DFT results

1. Mn4Ni5 in I4/mmm, +1.5% biaxial strain in the (001) plane: CHGNet 0.3.0 (machine-learned potential) (remark: not the ground state) strain energy Es 1.398 meV atom⁻¹, average in-plane stress (tensile positive) 1.388 GPa
2. MoSiGe in P3212, -0.75% biaxial strain in the (11-20) plane: DFT (PBEsol) strain energy Es 2.395 meV atom⁻¹, average in-plane stress (tensile positive) -3.591 GPa
3. trigonal Al6 Cu2 Ni1 Pt1 in No. 156, -0.5% isotropic strain within the (0001) plane: PET-OMat-S (machine-learned potential) strain energy Es 0.607 meV atom⁻¹, average in-plane stress (tensile positive) -1.314 GPa
4. tetragonal Cd1 N2 Zr1 in No. 141, uniaxially strained by +1.5% along [001], zero transverse strain: DFT (r2SCAN) strain energy Es 1.491 meV atom⁻¹, tension-positive uniaxial stress 2.696 GPa
5. hexagonal Cu1 Ni5 in No. 187, +1.5% isotropic strain within the (0001) plane: MEAM (force field) strain energy Es 5.834 meV atom⁻¹, average in-plane stress (tensile positive) 5.395 GPa
6. HgGaCl4 in P-1, -2.4% uniaxial strain along [100]: r²SCAN+D3(BJ) strain energy Es 1.139 meV atom⁻¹, tension-positive uniaxial stress -0.466 GPa
7. D03 triiron aluminide, -2% isotropic strain within the (111) plane: PET-OMat-S (machine-learned potential) strain energy Es 9.677 meV atom⁻¹, average in-plane stress (tensile positive) -6.636 GPa
8. Si2C3 in C2/m, +2% uniaxial strain along [100], other dimensions held: Tersoff (force field) (remark: doubtful: it relaxed to a cell whose proportions differ from the given one's by over 8%) strain energy Es 7.883 meV atom⁻¹, tension-positive uniaxial stress 10.89 GPa
9. trigonal Ca2 F2 Te1 in No. 164, -1% isotropic strain within the (112̄0) plane: DFT (PBEsol) strain energy Es 1.319 meV atom⁻¹, average in-plane stress (tensile positive) -1.051 GPa
10. triclinic Ag2 Ge1 Hg1 O1 S1 Te2 in No. 1, +1% isotropic strain within the (001) plane: DFT (r2SCAN) (remark: doubtful: it relaxed to a cell whose proportions differ from the given one's by over 8%) strain energy Es 0.449 meV atom⁻¹, average in-plane stress (tensile positive) 0.346 GPa
11. KCNS in Pbcm, +2% uniaxial strain along [100]: DFT (PBEsol) strain energy Es 0.440 meV atom⁻¹, tension-positive uniaxial stress 0.406 GPa
12. wurtzite GeC in P63mc, -0.75% biaxial strain in the (0001) plane: DFT (PBEsol) strain energy Es 2.131 meV atom⁻¹, average in-plane stress (tensile positive) -3.845 GPa